Simulation summary

HfPtSi2 (#31), (010) face, 5.7 Å thick film; r²SCAN; WF: 4.60 eV
CsSnBr3 (cesium tin tribromide) (#127); HSE06; computed E_gap: 1.18 eV
Ba7ZrCa4Au4 (Cm), middle pair; PBEsol; density of states N(E) averaged over approximately E_F ± 0.4 eV: 1.049 states/eV per atom
HfPd5Cu2 (#139), (100) face, 6.0 Å thick film; PET-OMat-S (machine-learned potential); surface formation energy: 1.68 J m⁻²
Y2CoNiO6 (#148), Mg-for-Ni substitution, 1/4 substitution; HSE06; length of lattice vector a: 5.392 Å; lattice parameter c: 12.56 Å; average bond length at the dopant site (6 nearest neighbors): 2.019 Å; atomic volume change ΔΩ/Ω_0: 0.178 %
Mo6Ag (#69), (010) face, 10.9 Å thick film; r2SCAN+SOC; density of states N(E) averaged over approximately E_F ± 0.2 eV: 0.689 states/eV per atom
Y2FeC2 (C2/m), neutral C vacancy (next to 2 Fe), 30-atom cell, from the pure elements; r2SCAN+rVV10 (remark: doubtful: it includes the strain energy of another functional's geometry); defect formation enthalpy ΔH_f: 1.24 eV
BaCo6As4 (I4/mmm); SevenNet-0 (machine-learned potential); cell volume per atom: 16.2 Å³ per atom
InGaP2 (#156), (11-20) face, 4.0 Å thick film; r²SCAN; computed E_gap: 2.16 eV; vs lab value: bulk Ga0.5In0.5P (alloy, F-43m): band gap 1.9 eV (298 K, direct, random alloy (disordered Ga/In))
Bi6Se2S4Te3 (#8); rev-vdW-DF2; reciprocal of the direction-averaged inverse hole effective mass: 0.512 m0; energy of mixing ΔE_mix (reference states: Bi2Se2Te and Bi2S2Te, both in space group R3m): 4.072 meV per atom
BeZn4S3Te2 (#160), Ag-for-Zn substitution (site 3 of 4), x_Ag = 6.25%; r²SCAN (remark: doubtful: the moment doesn't fit the electron count, so bands are partly filled on this k-mesh); computed largest spacing between adjacent energy levels near the Fermi level: 0.674 eV; computed highest occupied to lowest unoccupied eigenvalue gap: 0.000 eV
YTaN2O (#26), (010) face, 12.2 Å thick film; HSE06; ionization potential: 5.70 eV
V5P3 (#193), neutral vanadium vacancy (8-fold site), 32-site supercell, μ_P at the P-rich limit; MACE-MPA-0 (machine-learned potential); defect formation enthalpy ΔH_f: -0.10 eV
Al2SiS (#122); WC; reciprocal of the direction-averaged inverse hole effective mass: 0.586 m0
BaFe2H6 (#191), (10-11) face, 12.3 Å thick film; HISS; magnetic moment per atom: 0.62 μB per atom
La2Sn2O7 (Fd-3m), Nd substituting for La, 1 in 8; HSE06 (remark: doubtful); computed largest spacing between adjacent energy levels near the Fermi level: 3.951 eV; vs lab value: undoped La2Sn2O7 (cubic, Fd-3m): optical gap 3.93 eV (hydrothermal powder, 13 nm crystallites, from absorption edge, UV-vis diffuse reflectance)
RbC2O2 (P-1), As substituting for C, 1 in 12; SOGGA11 (remark: doubtful: it includes the strain energy of another functional's geometry); substitution energy E_sub: 2.01 eV
thortveitite-type cobalt(II) pyrophosphate, (110) face, 15.0 Å thick film; r2SCAN+rVV10; magnetic moment per atom: 0.55 μB per atom
inverse Heusler Mn2FeGa (#216), (110) face, 8.0 Å thick film; rev-vdW-DF2 (remark: doubtful); magnetic moment per atom: 0.95 μB per atom
NbRh (#51), (110) face, 5.1 Å thick film; PBEsol; density of states N(E) averaged over approximately E_F ± 0.2 eV: 0.939 states/eV per atom
BaVO3Cl (Pnma); PBEsol; computed largest spacing between adjacent energy levels near the Fermi level: 2.083 eV; computed highest occupied to lowest unoccupied eigenvalue gap: 2.083 eV
Zr3NbTe8 (#166), atomically thin sheet, 1L nanosheet; rVV10 (remark: doubtful); WF: 4.90 eV
NaO4I (C2/c), Ca substituting for Na, 1 in 4; SCAN (remark: doubtful: it includes the strain energy of another functional's geometry); substitution energy E_sub: -3.31 eV
CdSn5Se6 (#12), (010) face, 6.3 Å thick film; r²SCAN; surface formation energy: 0.47 J m⁻²